Computed values

compound	space group	theory	remark	result
La3BiO4Cl4	Amm2, no. 38	r²SCAN shifted to the HSE06 gap	-	refractive index at long wavelengths 2.06; electronic permittivity 4.23; refractive index at 589 nm 2.10; birefringence at long wavelengths 0.057; birefringence at 589 nm 0.060; Abbe number 33
Li3MnFe2(BO3)3	P1	r²SCAN+U shifted to the HSE06 gap	-	refractive index at long wavelengths 1.74; electronic permittivity 3.04; refractive index at 589 nm 1.77; birefringence at long wavelengths 0.045; birefringence at 589 nm 0.047; Abbe number 41
RbK2Tl3Cl6	C2/m, no. 12	r²SCAN+rVV10 shifted to the HSE06 gap	-	refractive index at long wavelengths 1.80; electronic permittivity 3.24; refractive index at 589 nm 1.84; birefringence at long wavelengths 0.006; birefringence at 589 nm 0.006; Abbe number 26
Ga4SiSe7	Pc	r²SCAN+rVV10 shifted to the HSE06 gap	-	refractive index at long wavelengths 2.63; electronic permittivity 6.89; refractive index at 589 nm 2.86; birefringence at long wavelengths 0.101; birefringence at 589 nm 0.147; onset of direct absorption at 1 per μm 2.60 eV
(VO)2(SeO3)3	P21/c	r²SCAN shifted to the HSE06 gap	-	refractive index at long wavelengths 2.09; electronic permittivity 4.36; refractive index at 589 nm 2.18; birefringence at long wavelengths 0.052; birefringence at 589 nm 0.064; Abbe number 15
CuMg9O10	C2/m, no. 12	r²SCAN shifted to the HSE06 gap	-	refractive index at long wavelengths 1.70; electronic permittivity 2.89; refractive index at 589 nm 1.72; birefringence at long wavelengths 0.032; birefringence at 589 nm 0.037; Abbe number 49
Au2ZrTe3	C2/m, no. 12	r²SCAN+rVV10 shifted to the HSE06 gap	-	refractive index at long wavelengths 3.94; electronic permittivity 15.5; refractive index at 589 nm 4.10; birefringence at long wavelengths 0.292; birefringence at 589 nm 0.382; onset of direct absorption at 1 per μm 0.77 eV
C14H13N3O6	P2_1, no. 4	r²SCAN+rVV10 shifted to the HSE06 gap	-	refractive index at long wavelengths 1.78; electronic permittivity 3.16; refractive index at 589 nm 1.84; birefringence at long wavelengths 0.324; birefringence at 589 nm 0.366; Abbe number 17
LiGd2MoO6	C2/m, no. 12	r²SCAN+U shifted to the HSE06 gap	-	refractive index at long wavelengths 2.24; electronic permittivity 5.04; refractive index at 589 nm 2.35; birefringence at long wavelengths 0.128; birefringence at 589 nm 0.105; onset of direct absorption at 1 per μm 2.26 eV
Cs3CdGe2Br9	P-3m1, no. 164	r²SCAN+rVV10 shifted to the HSE06 gap	-	refractive index at long wavelengths 2.26; electronic permittivity 5.11; refractive index at 589 nm 2.70; birefringence at long wavelengths 0.009; birefringence at 589 nm 0.307; onset of direct absorption at 1 per μm 2.12 eV
Nd2Zr2O5S2	I4/mmm, no. 139	r²SCAN shifted to the HSE06 gap	-	refractive index at long wavelengths 2.21; electronic permittivity 4.87; refractive index at 589 nm 2.28; birefringence at long wavelengths 0.006; birefringence at 589 nm 0.012; Abbe number 23
CsMg2Zn2P3	P-4m2, no. 115	r²SCAN shifted to the HSE06 gap	-	refractive index at long wavelengths 2.71; electronic permittivity 7.33; refractive index at 589 nm 3.02; birefringence at long wavelengths 0.071; birefringence at 589 nm 0.114; onset of direct absorption at 1 per μm 2.37 eV
Hf2ZrPt4Sb4	I-42m, no. 121	r²SCAN shifted to the HSE06 gap	-	refractive index at long wavelengths 3.84; electronic permittivity 14.8; refractive index at 589 nm 5.14; birefringence at long wavelengths 0.060; birefringence at 589 nm 0.128; onset of direct absorption at 1 per μm 1.87 eV
SrCaBiI	R-3m	r²SCAN shifted to the HSE06 gap+SOC	-	refractive index at long wavelengths 2.46; electronic permittivity 6.03; refractive index at 589 nm 2.95; birefringence at long wavelengths 0.055; birefringence at 589 nm 0.221; onset of direct absorption at 1 per μm 2.19 eV
MnSiN2	Pna21	r²SCAN shifted to the HSE06 gap	-	refractive index at long wavelengths 2.22; electronic permittivity 4.92; refractive index at 589 nm 2.28; birefringence at long wavelengths 0.019; birefringence at 589 nm 0.025; Abbe number 27
C16H18Br2N2Zn	P2_1/m, no. 11	r²SCAN+rVV10 shifted to the HSE06 gap	-	refractive index at long wavelengths 1.84; electronic permittivity 3.38; refractive index at 589 nm 1.96; birefringence at long wavelengths 0.461; birefringence at 589 nm 0.673; onset of direct absorption at 1 per μm 3.07 eV
PmGaTeO6	P-31c	r²SCAN shifted to the HSE06 gap	-	refractive index at long wavelengths 1.86; electronic permittivity 3.47; refractive index at 589 nm 1.89; birefringence at long wavelengths 0.018; birefringence at 589 nm 0.019; Abbe number 49
FrZnBr3	C2/m, no. 12	r²SCAN+rVV10 shifted to the HSE06 gap	-	refractive index at long wavelengths 1.79; electronic permittivity 3.19; refractive index at 589 nm 1.82; birefringence at long wavelengths 0.039; birefringence at 589 nm 0.042; Abbe number 34
La2MnVO6	P2_1/c, no. 14	r²SCAN+U shifted to the HSE06 gap	-	refractive index at long wavelengths 2.40; electronic permittivity 5.76; refractive index at 589 nm 3.02; birefringence at long wavelengths 0.108; birefringence at 589 nm 0.379; onset of direct absorption at 1 per μm 1.77 eV
NaMnInBr4	P2_1/m, no. 11	r²SCAN+U+rVV10 shifted to the HSE06 gap	-	refractive index at long wavelengths 1.96; electronic permittivity 3.85; refractive index at 589 nm 2.04; birefringence at long wavelengths 0.096; birefringence at 589 nm 0.113; Abbe number 17
Li2CdFeF6	P1, no. 1	r²SCAN+U shifted to the HSE06 gap	-	refractive index at long wavelengths 1.51; electronic permittivity 2.30; refractive index at 589 nm 1.53; birefringence at long wavelengths 0.009; birefringence at 589 nm 0.010; Abbe number 61
Sm2Sn2O7	Fd-3m, no. 227	r²SCAN shifted to the HSE06 gap	4f levels left out	refractive index at long wavelengths 1.96; electronic permittivity 3.85; refractive index at 589 nm 1.99; Abbe number 41; onset of direct absorption at 1 per μm 5.08 eV; theoretical onset above band gap 0.57 eV
Cu2MgO4	Pbcm, no. 57	r²SCAN shifted to the HSE06 gap	-	refractive index at long wavelengths 2.82; electronic permittivity 7.92; refractive index at 589 nm 3.48; birefringence at long wavelengths 0.738; birefringence at 589 nm 1.232; onset of direct absorption at 1 per μm 2.12 eV
Ba2(CO3)F2	Pbcn, no. 60	r²SCAN shifted to the HSE06 gap	-	refractive index at long wavelengths 1.62; electronic permittivity 2.62; refractive index at 589 nm 1.63; birefringence at long wavelengths 0.082; birefringence at 589 nm 0.086; Abbe number 70